DFT results

a vacuum-separated HfO$_2$ ($\bar{1}$11) slab containing 5 cation layers and constructed from the monoclinic structure (space group P21/c) (with 1 × (O replaced by 2 F) on each face per 44 Å² cell) was studied in r2SCAN+rVV10 (remark: not checked against measurements), where its average surface M–O_4c bond length equals 2.17 angstrom and its average q$_{Bader}$ of surface O bound to 4 cations equals -1.34 e.
Within r2SCAN+rVV10, a free-standing (111) slab of polar orthorhombic (Pca21) ZrO$_2$ with 5 cation layers (polar axis c, with 1 × (F⁻ added on the positive face and O replaced by F on the negative face) per 46 Å² cell) (remark: not checked against measurements) is found to have an average bond length of 4-fold coordinated O at the positive polar surface of 2.19 angstrom and an average Bader charge on O atoms bonded to 4 cations at the positively polarized surface of -1.35 e.
Within r2SCAN+rVV10, a free-standing (111) film of 5 cation layers cut from monoclinic (P21/c) Hf0.5Zr0.5O2 (Hf and Zr in alternate planes, with 1 HCl taken up on each face per 49 Å² cell) (remark: not checked against measurements; sensitive to the arrangement of H) is found to have a mean bond length of oxygen with 4 cation neighbours on the face of lower vacuum level E$_{vac}$ of 2.20 angstrom, an avg. O Bader charge (bound to 4 cations, lower-E$_{vac}$ face) of -1.34 e, an average bond length of OH bonded to 2 cations on the surface with the lower vacuum level of 2.13 angstrom and a mean Bader charge on OH coordinated to 2 cations on the lower-vacuum-level side of -0.69 e.
a free-standing (0001) film of 4 cation layers cut from wurtzite (P63mc) ZnO (2×2 cell, with 2 × (OH⁻ added on the positive face and H⁺ added on the negative face) per 36 Å² cell) was studied in r2SCAN+rVV10 (remark: not checked against measurements), where its average bond length of 4-fold coordinated O at the positive polar surface equals 1.98 angstrom, its average Bader charge on O atoms bonded to 4 cations at the positively polarized surface equals -1.26 e, its average M–(μ_3-OH) bond length at the P+ surface equals 2.17 angstrom and its average Bader charge q$_B$ of OH bridging 3 cations on the positively polarised face equals -0.70 e.
Within r2SCAN+rVV10, a free-standing β-Ga$_2$O$_3$ (001) slab (C2/m phase) with 6 cation layers (indexed on a 12.2 × 3.0 × 5.8 Å cell, 2×1 cell, with 1 × (O replaced by 2 F) on each face per 37 Å² cell) (remark: not checked against measurements) is found to have an average surface M–O_4c bond length of 2.03 angstrom and an average q$_{Bader}$ of surface O bound to 4 cations of -1.30 e.